With r2SCAN, we obtain for a neutral Au vacancy in ScAu4 (space group C2/m) (30-atom cell) (remark: doubtful: the average over energy may be far from the value at the Fermi level itself, and can even change the other way) a density of states within about 0.4 eV of the Fermi energy of 0.312 states/eV per atom.
Calculations on CsCl-type ZnSc with PBEsol yield a density of states within about 0.4 eV of the Fermi energy of 0.862 states/eV per atom.
Calculations on neutral antisite antimony on the gold sublattice (Sb<sub>Au</sub>) (next to 1 Ga, 4 Sb and 1 Sn) in SnGaAu<sub>4</sub>Sb<sub>2</sub> (space group I4/mmm, no. 139) (calculated in a cell of 32 atoms) with r2SCAN+D3(BJ)+SOC yield a density of states within about 0.4 eV of the Fermi energy of 0.409 states/eV per atom.
Calculations on Au substituting for Pt (site 2 of 2) in RhPt4Pd7 (space group P-3m1) (25% Au) with vdW-DF3-opt1 yield a density of states within about 0.4 eV of the Fermi energy of 1.555 states/eV per atom.
With r2SCAN+SOC, we obtain for PtZr<sub>4</sub>Si (space group P4/mcc, no. 124) a density of states within about 0.4 eV of the Fermi energy of 0.900 states/eV per atom.
Calculations on hafnium on the rhodium site (Hf<sub>Rh</sub>) in B2 InRh (substitution level 1/16) with WC yield a density of states within about 0.4 eV of the Fermi energy of 0.546 states/eV per atom.
With PBEsol, we obtain for a neutral vacancy on the copper sublattice (V<sub>Cu</sub>) in Ga<sub>3</sub>Cu<sub>2</sub>Ca (space group P6/mmm, no. 191) (calculated in a cell of 36 atoms) a density of states within about 0.4 eV of the Fermi energy of 0.287 states/eV per atom.
Calculations on neutral antisite palladium on the scandium sublattice (Pd<sub>Sc</sub>) in Pd<sub>2</sub>PtSc (space group P4/mmm, no. 123) (calculated in a cell of 32 atoms) with r2SCAN yield a density of states within about 0.4 eV of the Fermi energy of 0.761 states/eV per atom.